DFT results

r2SCAN predicts that Nb_Au in cubic AuAl₂ (gold dialuminide) (Fm-3m) has a Bader charge on Nb of -1.00 e, a local magnetic moment on Nb of 0 μ_B, a relaxation volume of 5.9 Å^3 and a nearest Nb–Al separation of 2.64 Å.
r2SCAN gives interstitial Nb (Nbᵢ) diffusion in orthorhombic TiSi₂ (titanium disilicide) (Cmcm) (lattice constants a < c < b) a Bader charge on Nb in the most stable configuration of 0.95 e, a Nb magnetic moment in the lowest-energy configuration of 0 μ_B, a ground-state relaxation volume of 33.1 Å^3, a d_min(Nb-Si) in the lowest-energy configuration of 2.57 Å and a d_min(Nb-Ti) in the lowest-energy configuration of 2.82 Å.
r2SCAN gives an Nb-atom interstitial in amorphous SiCN:H film material with hydrogen concentration of 39 at.% (charge state +3, averaged over the lowest-energy site in each cell) (remark: the glass is a bond-switching model) a Bader charge of Nb of 1.75 e and a total magnetic moment of 1.5 μ_B.
r2SCAN+rVV10 gives Nb adatom on a free-standing 1T-TiS₂ monolayer containing a single top-layer S vacancy (landing site for approach from below) a Bader charge of Nb of 0.99 e, a closest Nb–S distance of 2.30 Å and a closest Nb–Ti distance of 2.84 Å.
r2SCAN gives Nb interstitial in a-Pd₈₀Si₂₀ (optimized from starting points in the largest free-volume pockets, avg. over sites) (remark: a learned potential made the glass) a net atomic charge of Nb at its resting site from Bader analysis of 1.53 e, an atoms-in-molecules (AIM) volume of Nb at its stable site of 12.5 Å^3, a local magnetic moment of Nb in the relaxed position of 0 μ_B and a nearest-neighbour distance from Nb at its equilibrium position of 2.47 Å.
r2SCAN gives Nb diffusion via vacancies in cubic RhAl (rhodium aluminide) (Pm-3m) (occupying the Al lattice site, associated with a missing Al atom) a Bader charge on Nb in the most stable configuration of 1.43 e, a Nb magnetic moment in the lowest-energy configuration of 0 μ_B, a ground-state relaxation volume of 0.8 Å^3, a d_min(Nb-Rh) in the lowest-energy configuration of 2.57 Å and a d_min(Nb-Al) in the lowest-energy configuration of 3.00 Å.